Tl3Pr3HfS8 in R-3m | r2SCAN+rVV10 | avg. Bader charge (Tl) 0.64 e | avg. Bader charge (Pr) 1.95 e | avg. Bader charge (Hf) 2.27 e | avg. Bader charge (S) -1.25 e
C12H8CuIN2 in P-1, No. 2 | r2SCAN+rVV10 | avg. Bader charge (N) -1.31 e | avg. Bader charge (H) 0.08 e | avg. Bader charge (Cu) 0.54 e | avg. Bader charge (C) 0.17 e | avg. Bader charge (I) -0.50 e
NaLi2HgF8 in P2/m, No. 10 | r²SCAN | avg. Bader charge (Na) 0.91 e | avg. Bader charge (Li) 0.92 e | avg. Bader charge (Hg) 1.83 e | avg. Bader charge (F) -0.57 e
Ba3MgRh2O9 in P63/mmc, No. 194 | r²SCAN | avg. Bader charge (Ba) 1.61 e | avg. Bader charge (Mg) 1.77 e | avg. Bader charge (Rh) 1.74 e | avg. Bader charge (O) -1.12 e
AgAuF4 (silver tetrafluoroaurate) in C2/c, No. 15 | r2SCAN+rVV10 | avg. Bader charge (Ag) 0.84 e | avg. Bader charge (Au) 1.51 e | avg. Bader charge (F) -0.59 e
Sr2YTaO6 in C2/m | r²SCAN | avg. Bader charge (Sr) 1.62 e | avg. Bader charge (Y) 2.21 e | avg. Bader charge (Ta) 3.01 e | avg. Bader charge (O) -1.41 e
Mg4Ag3Au2 in C2/m, No. 12 | r²SCAN | avg. Bader charge (Mg) 1.58 e | avg. Bader charge (Ag) -0.84 e | avg. Bader charge (Au) -1.90 e
Ca2NiAsO6 in P21/m | r2SCAN+U | avg. Bader charge (Ca) 1.60 e | avg. Bader charge (Ni) 1.47 e | avg. Bader charge (As) 2.84 e | avg. Bader charge (O) -1.25 e